According to DFT-PBE, NiPtCoCu (Pmmm) has a total magnetic moment per atom of 0.72 μ_B/atom.
According to PBE0@PBE, Zr3Si3N8 (R3) (uniaxial [0001] strain of +0.5%) has a computed min. direct gap of 4.469 eV.
At the EAM (force field) level, PdPtCoFe9 (Pm) (uniaxial [001] strain of +1.6%) shows a strain energy of 1.817 meV atom⁻¹ and a stress along the uniaxial loading direction (positive for tension) of 3.068 GPa.
At the DFT-PBE level, CuAgAs2S2 (Pmn2_1) ((001) biaxial strain, ε = +0.5%) shows a near-Fermi-level density of states (DOS, window half-width ≈ 0.4 eV) of 0.099 states/eV per atom, a strain energy of 0.231 meV atom⁻¹ and an average in-plane stress (tensile positive) of 0.330 GPa.
At the GFN1-xTB (tight binding) level, Si3C (R3m) (-1.5% uniaxial strain along [1-100]) shows a near-Fermi-level density of states (DOS, window half-width ≈ 0.2 eV) of 0.121 states/eV per atom, a strain energy of 1.940 meV atom⁻¹ and a stress along the uniaxial loading direction (positive for tension) of -2.338 GPa.
At the DFT-PBE level, cubic SrRuO3 (Pm-3m) shows a total magnetic moment per atom of 0.36 μ_B/atom. Experiment gives SrRuO3 (orthorhombic) a saturation moment per atom of 0.28 μB (low temperature).
According to rev-vdW-DF2, MnHfO2Br2 (Pmm2) has an atomic volume of 20.3 Å^3/atom.
According to rVV10, SnCdTe2 (P-6m2) has an atomic volume of 41.2 Å^3/atom.
At the DFT (LDA) level, BST50 (BaSrTi2O6) (P4/mmm) ((001) biaxial strain, ε = +3%) shows a computed energy gap of 1.57 eV. As measured, Ba0.5Sr0.5TiO3 (alloy, Pm-3m) has an optical gap of 3.2 eV (film, spin-coated at 8000 rpm on Si(100), annealed 850 C, reflectance Tauc plot).
According to MACE-MPA-0 (machine-learned potential), CaPdF6 (R-3) (-1% biaxial strain in the (0001) plane) has a strain energy of 0.310 meV atom⁻¹ and an average in-plane stress (tensile positive) of -0.308 GPa.
At the DFT (LDA) level, Ga4Al4Sb5As3 (P3m1) shows a computed energy gap of 0.00 eV.
At the DFT-PBEsol level, Nb5N6 (P6_3/mcm) ((11-20) biaxial strain, ε = +1%) shows a strain energy of 3.745 meV atom⁻¹ and an average in-plane stress (tensile positive) of 5.667 GPa.
At the PET-OMAD-S (machine-learned potential) level, CsPbSnI5 (Fmmm) (-0.5% uniaxial strain along [010]) shows a strain energy of 0.094 meV atom⁻¹ and a stress along the uniaxial loading direction (positive for tension) of -0.155 GPa.
At the DFT-PBE level, Zn7MgO8 (R3m) ((10-10) biaxial strain, ε = -1.5%) shows a hole effective mass (harmonic mean over directions) of 0.512 m_0, a strain energy of 3.372 meV atom⁻¹ and an average in-plane stress (tensile positive) of -2.748 GPa.
According to DFT (LDA), Zn3Mg2O5 (R-3m) has a m_e* of 0.29 m_0.
According to rigid-ion Morse (force field), Zn2Mg3O5 (C2/m) (uniaxial strain ∥ [001]: +3%, transverse dimensions constant) has a strain energy of 8.312 meV atom⁻¹ and a stress along the uniaxial loading direction (positive for tension) of 9.357 GPa.